Q: What does r²SCAN with HSE06 band edges give for Er replacing Hg in Cu2HgSnSeS3 [Cm] (in the growth regime where the defect forms most readily)?
A: The E$_{form}$ (E$_F$ at midgap) is 0.97 eV.

Task: estimate the r²SCAN with HSE06 band edges result for a Cu vacancy (V$_{Cu}$) in chalcopyrite copper gallium diselenide [I$\bar{4}$2d] (at the chemical potential limit most favorable to the defect).
Answer: E$_{form}$ (E$_F$ at midgap) -0.30 eV

Q: What does r²SCAN with HSE06 band edges give for a N-for-O substitution (N$_{O}$) in LaAgOS (lanthanum silver oxysulfide) [P4/nmm] (at the chemical potential limit most favorable to the defect) (remark: The perfect crystal gains by a distortion that a defect or a carrier set off in another calculation, so it is probably unstable at 0 K, and these numbers are for the undistorted form)?
A: The E$_{form}$ (E$_F$ at midgap) is 3.12 eV.

Task: estimate the r²SCAN with HSE06 band edges result for the Hg self-interstitial (Hg$_{i}$) in ordered Hg$_{0.5}$Zn$_{0.5}$S [Cm] (at the chemical potential limit most favorable to the defect) (remark: further charges may be stable).
Answer: E$_{form}$ (E$_F$ at midgap) 1.06 eV

Task: estimate the r²SCAN with HSE06 band edges result for an Er antisite on the Sc site (Er$_{Sc}$) in K$_4$Er$_3$ScO$_8$ (potassium erbium scandium oxide) [R$\bar{3}$m] (at the chemical potential limit most favorable to the defect) (remark: Its formation energy is below zero at every Fermi level, so either the crystal takes up this defect in bulk, or a competing phase that would limit it isn't listed).
Answer: E$_{form}$ (E$_F$ at midgap) -0.12 eV

Q: What does r²SCAN with HSE06 band edges give for a F-for-S substitution (F$_{S}$) in CuZn$_2$GaS$_4$ (copper zinc gallium sulfide) [I$\bar{4}$2m] (at the chemical potential limit most favorable to the defect)?
A: The E$_{form}$ (E$_F$ at midgap) is 1.58 eV.

Q: What does r²SCAN+rVV10 with HSE06 band edges give for Ag on In's site in AgIn3P2Te2 [P-4m2] (site 1d at 0 0 0.5, in the growth that favours it most) (remark: further charges may be stable)?
A: The E$_{form}$ (E$_F$ at midgap) is 1.21 eV.

Q: What does r²SCAN with HSE06 band edges give for a N-for-S substitution (N$_{S}$) in ordered MgSe$_{0.5}$S$_{0.5}$ [R$\bar{3}$m] (at the chemical potential limit most favorable to the defect) (remark: further charges may be stable)?
A: The E$_{form}$ (E$_F$ at midgap) is 1.05 eV.

Q: What does r²SCAN+rVV10 with HSE06 band edges give for Au in an interstitial position (Au$_{i}$) in molybdenite (molybdenum disulphide) [P6$_3$/mmc] (at the chemical potential limit most favorable to the defect) (remark: further charges may be stable)?
A: The E$_{form}$ (E$_F$ at midgap) is 2.60 eV.

Q: What does r²SCAN with HSE06 band edges give for As on Si's site in BeSiP2 [I-42d] (in the growth that favours it most)?
A: The E$_{form}$ (E$_F$ at midgap) is 0.89 eV.

Task: estimate the r²SCAN with HSE06 band edges result for the Ga self-interstitial (Ga$_{i}$) in monoclinic gallium(III) sulfide (at the chemical potential limit most favorable to the defect) (remark: further charges may be stable).
Answer: E$_{form}$ (E$_F$ at midgap) 2.38 eV

Task: estimate the r²SCAN with HSE06 band edges result for the O self-interstitial (O$_{i}$) in trirutile magnesium tantalate (at the chemical potential limit most favorable to the defect) (remark: further charges may be stable).
Answer: E$_{form}$ (E$_F$ at midgap) 2.88 eV

Q: What does r²SCAN with HSE06 band edges give for an In-for-Hg substitution (In$_{Hg}$) in Cu$_2$HgO$_4$ (copper mercury oxide) [I4$_1$/a] (atomic chemical potentials pinned by the products of host decomposition) (remark: further charges may be stable)?
A: The E$_{form}$ (E$_F$ at midgap) is -0.54 eV.

Q: What does r²SCAN+rVV10 with HSE06 band edges give for H in an interstitial position (H$_{i}$) in K$_2$Te (potassium telluride) [Fm$\bar{3}$m] (at the chemical potential limit most favorable to the defect)?
A: The E$_{form}$ (E$_F$ at midgap) is 1.92 eV.

Q: What does r²SCAN with HSE06 band edges give for Sn vacancy in BiSnSbO6 [P312] (in the growth that favours it most) (remark: further charges may be stable)?
A: The E$_{form}$ (E$_F$ at midgap) is 3.31 eV.

Task: estimate the r²SCAN+rVV10 with HSE06 band edges result for an O-for-S substitution (O$_{S}$) in HfS$_2$ (hafnium disulfide) [R$\bar{3}$m] (6c site (0, 0, 0.21), most favorable growth conditions for this defect).
Answer: E$_{form}$ (E$_F$ at midgap) 0.56 eV

Task: estimate the r²SCAN with HSE06 band edges result for H in an interstitial position (H$_{i}$) in CaGaO(BO$_3$) [Ccc2] (at the chemical potential limit most favorable to the defect).
Answer: E$_{form}$ (E$_F$ at midgap) 0.69 eV

Q: What does r²SCAN with HSE06 band edges give for a Cl-for-O substitution (Cl$_{O}$) in Te$_2$O$_5$ (ditellurium pentoxide) [P2$_1$] (2a position, fractional coordinates 0.12, 0.35, 0.49, equilibrated with the crystal's decomposition phases)?
A: The E$_{form}$ (E$_F$ at midgap) is 1.36 eV.

Q: What does r²SCAN with HSE06 band edges give for an Al vacancy (V$_{Al}$) in Sr$_3$Al$_3$Ge$_2$SbO$_{14}$ [P321] (at the chemical potential limit most favorable to the defect)?
A: The E$_{form}$ (E$_F$ at midgap) is 4.73 eV.

Task: estimate the r²SCAN with HSE06 band edges result for a Ho-for-Mg substitution (Ho$_{Mg}$) in Mg$_8$B$_5$N$_{10}$I [Imma] (8i site at (0.2, 0.25, 0.03), under the growth conditions most favorable for the defect) (remark: further charges may be stable).
Answer: E$_{form}$ (E$_F$ at midgap) 0.34 eV

Q: What does r²SCAN with HSE06 band edges give for a N-for-Se substitution (N$_{Se}$) in Cu$_3$PSe$_4$ (copper selenophosphate) [I$\bar{4}$2m] (at the chemical potential limit most favorable to the defect)?
A: The E$_{form}$ (E$_F$ at midgap) is 1.78 eV.

Q: What does r²SCAN with HSE06 band edges give for a Ni-for-Cu substitution (Ni$_{Cu}$) in CuAlS$_2$ (copper aluminum disulfide) [P$\bar{4}$m2] (at the chemical potential limit most favorable to the defect)?
A: The E$_{form}$ (E$_F$ at midgap) is 0.38 eV.

Q: What does r²SCAN with HSE06 band edges give for a Si vacancy (V$_{Si}$) in pyrochlore scandium disilicate (at the chemical potential limit most favorable to the defect) (remark: further charges may be stable)?
A: The E$_{form}$ (E$_F$ at midgap) is 4.28 eV.

Q: What does r²SCAN with HSE06 band edges give for O vacancy in MgP2O6 [C2/c] (site 8f at 0.03 0.38 0.4, in the growth that favours it most) (remark: further charges may be stable)?
A: The E$_{form}$ (E$_F$ at midgap) is 1.01 eV.

Task: estimate the r²SCAN with HSE06 band edges result for an As antisite on the P site (As$_{P}$) in CuPt-ordered GaAs$_{0.5}$P$_{0.5}$ [R3m] (at the chemical potential limit most favorable to the defect) (remark: Its formation energy is below zero at every Fermi level, so either the crystal takes up this defect in bulk, or a competing phase that would limit it isn't listed).
Answer: E$_{form}$ (E$_F$ at midgap) -0.17 eV

Q: What does r²SCAN with HSE06 band edges give for a Zr vacancy (V$_{Zr}$) in half-Heusler ZrCoBi (at the chemical potential limit most favorable to the defect) (remark: further charges may be stable)?
A: The E$_{form}$ (E$_F$ at midgap) is 1.88 eV.

Q: What does r²SCAN with HSE06 band edges give for Cs vacancy in Cs5BiMo4O16 [C2/c] (site 8f at 0.12 0.19 0.95, in the growth that favours it most)?
A: The E$_{form}$ (E$_F$ at midgap) is 0.11 eV.

Q: What does r²SCAN with HSE06 band edges give for a Co-for-Sc substitution (Co$_{Sc}$) in Cu$_2$ScGaO$_4$ (copper scandium gallium oxide) [P$\bar{3}$m1] (at the chemical potential limit most favorable to the defect)?
A: The E$_{form}$ (E$_F$ at midgap) is -0.02 eV.

Task: estimate the r²SCAN with HSE06 band edges result for interstitial H in SrO2 [C2/c] (in equilibrium with the phases into which the crystal would decompose).
Answer: E$_{form}$ (E$_F$ at midgap) 0.27 eV

Q: What does r²SCAN+rVV10 with HSE06 band edges give for a Sb antisite on the As site (Sb$_{As}$) in ordered GaSb$_{0.25}$As$_{0.75}$ [P$\bar{4}$3m] (at the chemical potential limit most favorable to the defect)?
A: The E$_{form}$ (E$_F$ at midgap) is 0.02 eV.

Q: What does r²SCAN with HSE06 band edges give for a N-for-O substitution (N$_{O}$) in Sr$_4$O(SeO$_3$)Se$_2$ [Pm] (2c site (0.18, 0.14, 0.36), most favorable growth conditions for this defect) (remark: further charges may be stable)?
A: The E$_{form}$ (E$_F$ at midgap) is 2.34 eV.

Task: estimate the r²SCAN+rVV10 with HSE06 band edges result for a P vacancy (V$_{P}$) in HfP$_2$S$_6$ [Fdd2] (at the chemical potential limit most favorable to the defect).
Answer: E$_{form}$ (E$_F$ at midgap) 2.18 eV